| crystal | symmetry | system | theory | remark | result |
|---|---|---|---|---|---|
| CCHC(C)CHCHCC on CO/Ru(0001) at a precoverage of 3.9 CO/nm² | - | 1.02 nm² cell | r2SCAN+rVV10//rev-vdW-DF2 | the same calculation in rev-vdW-DF2 missed its lab check on clean surfaces | energy of formation from CH₄(g) and H₂(g) 9.58 eV; coverage-induced change in adsorption energy from the clean surface (positive if weaker) 0.45 eV |
| amorphous In-Zn oxide (In:Zn = 1:3) | - | O atom (bonded to 2 In and 2 Zn; 2.90 Å from the defect) at an O vacancy (charge 0; the missing O was bonded to 1 In and 3 Zn; nearest metals Zn at 1.7 Å, Zn at 1.8 Å, In at 2.0 Å, Zn at 2.4 Å and In at 3.3 Å) | r2SCAN meta-GGA | such values missed their lab check; a learned potential made the glass | C_Q (e²qQ/h) of ¹⁷O 2.57 MHz; quadrupole asymmetry parameter η 0.55 |
| substitutional fluorine impurity (F_O) in an amorphous oxide of In and Ga in the atomic ratio 1:5 | - | Fermi level at the conduction band minimum, against ½F2 and ½O2 | HISS | a learned potential made the glass; not checked against measurements | standard deviation of the defect formation energy across sites (q = +1) 0.52 eV |
| Si | Fd-3m | Se on Si's site at the extrinsic stacking fault on (111), charge 0 | r2SCAN (VASP) | - | net atomic charge of Se from Bader analysis, site nearest the fault plane -0.8 e; d_min(Se–Si) at the site closest to the fault plane 2.497 Å; Se off-site displacement (site nearest the fault plane) 0.00 Å; QTAIM charge of Se at a site remote from the fault -0.8 e; shortest Se–Si bond length far from the fault 2.545 Å; off-center displacement of Se far from the fault 0.00 Å |
| CH₃CCH on Al/Rh-terminated RhAl(110) | - | - | r2SCAN+rVV10//rev-vdW-DF2 | the same calculation in rev-vdW-DF2 missed its lab check | adsorption energy ΔE_ads (exothermic negative) -2.59 eV; energy of formation from CH₄(g) and H₂(g) 2.72 eV |
| amorphous InGaZnO_x (In/Ga/Zn molar ratio 10/1/1) | - | O atom (neighbours Ga at 2.05 Å (which has 6 O), In at 2.13 Å (6 O), In at 2.15 Å (5 O), In at 2.19 Å (6 O)), defect-free, quenched sample 3, 1 eV broadening, energy scale calibrated to ZnO's measured peak | r2SCAN with half a core hole | such values missed their lab check; a learned potential made the glass | leading-edge position of the O K-edge XAS at σ_abs = 0.25 Mb 531.83 eV; O K-edge XAS centroid (528–548 eV) 538.72 eV; O K-edge XANES peak energy (peak 1 of 3) 533.6 eV; O K-edge XAS peak position (peak 2 of 3) 535.6 eV; energy of the 3rd of 3 peaks in the O K-edge XAS spectrum 540.6 eV |
| (001)Si/SiO₂ structure | - | O atom (bonded to 1 P at 1.61 Å and 1 Si at 1.62 Å with an angle of 143°; bonded to the added P; 4.2 Å into the amorphous SiO2 from the interface) at a Si dangling bond (backed by three O) with P in place of the Si (charge 0; 3.1 Å into the amorphous SiO2 from the interface) in a stack | PBEsol ΔSCF on HSE06 geometries | atoms' shifts narrowly missed their lab check; one small model of the interface | O 1s BE shift (reference: mean peak position inside the amorphous SiO₂, defect absent) -0.22 eV; ΔE_init(O 1s) relative to the mean binding energy inside defect-free a-SiO₂ 0.18 eV; O 1s binding energy shift arising from final-state effects, relative to the average line inside the amorphous SiO₂ in the absence of the defect -0.40 eV |
| zinc-blende AlP | F-43m, no. 216 | titanium interstitial | r2SCAN with HSE06 band edges | a lower state may be missing; less sure for a partly filled d or f shell; a charge may not be stable; an unsure finite-size correction | (3+/4+) defect level above the top of the valence band 0.14 eV; (3+/4+) defect level below the bottom of the conduction band 2.14 eV |